gas-phase reaction TaF4(OtBu) → TaF4(OH) + Me2C=CH2 by ωB97M(2)//PBE0-D3(BJ) (remark: not checked against measurements) => H_TS − H_reactants at 298 K, single step 145.8 kJ mol⁻¹
freestanding hexagonal BN monolayer with one B atom replaced by In and one H atom adsorbed next to it by HSE06 hybrid DFT (remark: the conduction band edge is a weakly bound state; such values missed their lab check) => E_c − ε(0/+1) 5.83 eV, E_c − ε(-1/0) 2.70 eV
4H-SiC, complex of a Sc-on-Si substitution and a C interstitial, 4H polytype, charge -2, Cs symmetry, local vibrational mode: the highest of 3, mainly a stretch of C-C by RPBE at r2SCAN's lattice => harmonic frequency 1469 cm-1
VCl2I + Cl⁻ channel of DEA to gaseous VCl3I by r2SCAN-D4//ωB97X-D3(BJ) (remark: not checked against measurements) => thermochemical threshold at 0 K -0.06 eV
interstitial H at the Σ3 (111)[1-10] symmetric tilt grain boundary in CsCl-type RuAl, 1.62 solute atoms per nm² by LAK + Landauer transport (remark: the same calculation in r2SCAN missed its lab check on pure metals' clean boundaries; may not be converged) => increase in resistance-area product over the clean boundary 0.050 fΩ m², specific resistance 1.58 fΩ m², electron reflection coefficient R (mean) 68.6 %, Landauer–Büttiker conductance per unit area 0.4353 ×10¹⁵ S/m²
wurtzite-structure GaN containing 8.33 at.% strontium and 8.33 at.% tin relative to total cations, stress-free, one quasi-random Ga40Sr4Sn4N48 cell, uniform polarization reversal through the layered hexagonal structure by DFT (PBEsol) (remark: not checked against measurements) => transition-state energy for polarization switching, relative to the initial polar state 396.1 meV per formula unit, energy difference between the reversed and initial states at fixed dopant positions 10.8 meV per formula unit, P_s along c (ΔP/2) 124.8 μC/cm²
reactant complex of the gas-phase oxidative addition Ir(C2H4)Cp + CH3OH → IrH(C2H4)(CH3O)Cp, singlet by ωB97M-V//ωB97X-D3(BJ) (remark: not checked against measurements) => ΔH_298 with respect to the isolated reactants -76.2 kJ mol⁻¹
α-cristobalite SiO2(101) with 4.9 single silanols per nm², C atom (in a molecule with no bond to the surface; bonded to H, O and C) of intact adsorbed MeCHO, coverage 0.61 per nm² by r2SCAN+rVV10 (remark: at best metastable, as a reacted form is lower) => C–H bond length 1.10 Å, C–O bond length 1.22 Å, C-C bond distance 1.48 Å, z coordinate relative to the highest non-hydrogen atom of the slab without adsorbate 1.7 Å
OH-terminated amorphous HfO2 (6.7 OH nm⁻²), reaction HfI4 → HfI3* + I*, 1.19 nm² cell, gas at 10 Pa by transition-state theory on ωB97M-V//r2SCAN+rVV10 (remark: r2SCAN+rVV10 missed its lab check on sticking probabilities; one patch of a glass that a learned potential made; the product can fall back, so it assumes a further step that takes 1 s) => log10(r_net / s⁻¹) per site at 150 °C, competing reactions neglected -5.7, log10(r_net / s⁻¹) per site at 250 °C, competing reactions neglected -4.7, log10(r_net / s⁻¹) per site at 350 °C, competing reactions neglected -4.0, log10(r_net / s⁻¹) per site at 450 °C, competing reactions neglected -3.5
diamond cubic Si (#227), complex of a substitutional Al dopant and a substitutional Au dopant, charge +1, spin 1/2, about Cs symmetry, nucleus: Al with 3 Si at 2.42 to 2.44 Å and 1 Au at 2.56 Å, part of the defect, 3.98 Å from the atom with the most spin by HSE06 hybrid DFT (remark: the isotropic part lacks core polarization) => ²⁷Al isotropic hyperfine coupling constant -11.8 MHz, axial part b of the aluminum-27 hyperfine interaction (A∥ = A_iso + 2b) 1.70 MHz
an isolated pair of neutral B and Re atoms, lowest electronic state found, head-on collision, by centre-of-mass energy by scalar-relativistic ωB97M-V (remark: not checked against measurements) => r_min at 1000 eV 0.4169 Å, r_min at 3000 eV 0.2723 Å
Lu-doped wurtzite GaN with Lu on 25% of cation sites, stress-free, one quasi-random Ga36Lu12N48 cell by r2SCAN meta-GGA (remark: the same calculation in r2SCAN+rVV10 missed its lab check) => ε_∞ perpendicular to c 5.71, extraordinary component of the high-frequency dielectric tensor, E ∥ c 5.85